KYRuH6 (space group F-43m), Sr_K center, 1 in 8 by MS-B86bl (remark: doubtful: it includes the strain energy of another functional's geometry) → energy of substitution -1.1 eV
Y2CoPtC (space group P4/mmm), Cu_Co center, 1 in 6 by r²SCAN → energy of substitution 0.5 eV
chalcopyrite ZnSiP2 (space group I-42d), Ni substituting for Zn, 1 in 8 by PET-OMat-S (machine-learned potential) → energy of substitution 0.8 eV
SnPt3Se8 (space group C2/m), Sb_Pt center (site 1 of 2), 1 in 6 by r2SCAN+D3(BJ) → energy of substitution 1.0 eV
Sr2Pt4Ga3Si (space group C222), Zn_Ga center (4-fold site), 1 in 9 by GGA-PBEsol → energy of substitution 0.4 eV
La6AgGa (space group C2/m), Zn substituting for Ag, 1 in 4 by HSE → energy of substitution -0.2 eV
Ge2SnF8 (space group C2/m), S_F center (site 3 of 3), 1 in 24 by SevenNet-0 (machine-learned potential) (remark: doubtful: it includes the strain energy of another functional's geometry) → energy of substitution 3.8 eV
Nb3Te4 (space group P63/m), Zr substituting for Nb, 1 in 12 by GGA-PBEsol → energy of substitution -1.0 eV
scheelite-type ScVO4 (space group I41/a), Zn substituting for V, 1 in 4 by GGA-PBEsol → energy of substitution 9.1 eV
UCo3 (space group C2/m), Ni_Co center (site 1 of 3), 1 in 27 by PET-OMat-S (machine-learned potential) → energy of substitution 0.0 eV
Cu9Sn2Sb (space group C2/m), Zn_Cu center (site 1 of 4), 1 in 36 by HSE → energy of substitution 0.3 eV
monoclinic Ga2S3 (space group Cc), Re substituting for Ga (site 2 of 2), 1 in 12 by GGA-PBEsol → energy of substitution 3.4 eV
AgPS (space group Pnma), Bi_S center, 1 in 8 by SevenNet-0 (machine-learned potential) → energy of substitution 0.7 eV
MgCd3Zn2O6 (space group R3), Ca_Mg center, 1 in 4 by r²SCAN → energy of substitution -0.7 eV
chalcopyrite copper gallium telluride, Mo_Cu center, 1 in 16 by N12 (remark: doubtful: it includes the strain energy of another functional's geometry) → energy of substitution 3.2 eV
In2GaAl3As6 (space group P3m1), Sn substituting for In (site 2 of 2), 1 in 8 by mBEEF (remark: doubtful: it includes the strain energy of another functional's geometry) → energy of substitution 1.2 eV